Calculated properties

We ran r²SCAN+rVV10 on a free-standing (101) film of 8 cation layers cut from polar orthorhombic (Pca21) Hf0.5Zr0.5O2 (polar axis c, Hf and Zr in alternate planes, at -3% biaxial strain, with 1 × (OH⁻ added on the positive face and H⁺ added on the negative face) per 35 Å² cell) (remark: not checked against measurements) and found that its bulk-referenced out-of-plane strain between cation planes 1 and 2 (labeled from the face with positive bound polarization charge) is -7.8 %, its bulk-referenced out-of-plane strain between cation planes 2 and 3 (labeled from the face with positive bound polarization charge) is -1.2 %, its bulk-referenced out-of-plane strain between cation planes 3 and 4 (labeled from the face with positive bound polarization charge) is 0.1 %, its bulk-referenced out-of-plane strain between cation planes 4 and 5 (labeled from the face with positive bound polarization charge) is 0.0 %, its bulk-referenced out-of-plane strain between cation planes 5 and 6 (labeled from the face with positive bound polarization charge) is -1.4 % and its bulk-referenced out-of-plane strain between cation planes 6 and 7 (labeled from the face with positive bound polarization charge) is 3.9 %.
When a free-standing (112) film of 8 cation layers cut from tetragonal (P42/nmc) ZrO2 (indexed on a 3.6 × 3.6 × 5.2 Å cell, with 1 HF taken up on each face per 37 Å² cell) is calculated with r²SCAN+rVV10 (remark: not checked against measurements; it may have no barrier to the lower form; only metastable), the cation layer 1–2 spacing change vs. bulk (layer 1 at surface, avg. of both sides) is -7.8 %, the cation layer 2–3 spacing change vs. bulk (layer 1 at surface, avg. of both sides) is 3.4 %, the cation layer 3–4 spacing change vs. bulk (layer 1 at surface, avg. of both sides) is 0.5 % and the cation layer 4–5 spacing change vs. bulk (layer 1 at surface, avg. of both sides) is -1.3 %.
When an unsupported (011) nanosheet comprising 8 cationic layers of m-HfO2 (P21/c) (1-by-2 cell, both faces clean) is calculated with r²SCAN+rVV10 (remark: this method missed its lab check), the cation layer 1–2 spacing change vs. bulk (layer 1 at surface, avg. of both sides) is -17.7 %, the cation layer 2–3 spacing change vs. bulk (layer 1 at surface, avg. of both sides) is 6.2 %, the cation layer 3–4 spacing change vs. bulk (layer 1 at surface, avg. of both sides) is -3.4 % and the cation layer 4–5 spacing change vs. bulk (layer 1 at surface, avg. of both sides) is 1.7 %.